r2SCAN, from the optical spectrum gives CaNiIn4 (space group Cmcm) a free-carrier plasma energy of 5.12 eV.

r2SCAN+rVV10, from the optical spectrum predicts that Pr3SbTe2 (space group C2/m) has a free-carrier plasma energy of 4.27 eV.

r2SCAN, from the optical spectrum predicts that WV7 (space group No. 229) has a free-carrier plasma energy of 5.86 eV.

r2SCAN, from the optical spectrum predicts that HfMoTc2 (space group Fm-3m) has a free-carrier plasma energy of 3.86 eV.